At the r2SCAN+rVV10 level, the (100) face of elpasolite caesium lithium yttrium chloride in Fm-3m shows a surface energy of 0.33 J/m².
At the PBEsol+DMFT at 600 K with a fixed double counting level, Fe5Ni2 in I4/mmm shows a magnetic ions' share of the states at the poorer edge of the gap by DMFT, taken as 0 if there is no gap or a wide band sets it of 0.00 % and a mean lasting moment of the Fe atoms by DMFT of 2.01 μB.
At the r2SCAN meta-GGA level, yttrium cobalt telluride (Y12Co6Te) in Im-3 shows a volume of 24.4 Å³ per atom.
According to r2SCAN meta-GGA, the (102) surface of MgAl2GeN4 in I-42m has a surface energy of 2.26 J/m².
At the r2SCAN+rVV10 level, zinc tin sulfide (Zn2SnS4) in I-42m shows a theoretical band gap of 2.13 eV.
At the a photovoltaic cell's simulation (drift-diffusion, with HSE06's gap and AMSET on r2SCAN's bands) level, wurtzite-derived orthorhombic zinc tin nitride in Pna2_1 shows a cell efficiency under the lamp of 17.9 %, a fill factor under the lamp of 72 %, a short-circuit current per watt under the lamp of 459 mA/W and an open-circuit voltage under the lamp of 0.54 V.
According to DD-r2SCANH with spin-orbit coupling, Ba2InSbS5 in Pnma has an excess of the least direct gap over the band gap by DD-r2SCANH of 0.00 eV.
At the derived from AFQMC on cohesion (with the RPA's size correction) level, tetragonal γ-lithium aluminium oxide shows a correlation contribution to the cohesive energy of 1.60 eV per atom.
According to r2SCAN meta-GGA, orthorhombic molybdenum nickel boride has a shear modulus of 195 GPa and a Young's modulus of 486 GPa.
At the r2SCAN meta-GGA level, Ba2HgTeO6 in R-3 shows a magnetic moment of 0.00 μB per atom.
At the r2SCAN+U level, lithium copper iron oxide (Li5Cu2Fe5O12) in C2 shows a theoretical band gap of 1.58 eV.
According to r2SCAN+rVV10, Ge2Se3 in P21/c has a volume of 26.4 Å³ per atom.
At the r2SCAN meta-GGA level, the Tc-Co compound Tc3Co in P6_3/mmc shows a shear modulus of 154 GPa and a Young's modulus of 394 GPa.
According to r2SCAN meta-GGA, the Tc-Fe-Al compound Tc2FeAl3 in Pmmm has a formation energy of -0.28 eV per atom.
At the HSE06 hybrid DFT level, sodium cadmium vanadium oxide (NaCdVO4) in Cmcm shows a theoretical least direct gap of 4.70 eV.
At the HSE06 hybrid DFT level, SnSbSe in C2/m shows a theoretical least direct gap of 1.13 eV and a theoretical band gap with spin-orbit coupling of 0.58 eV.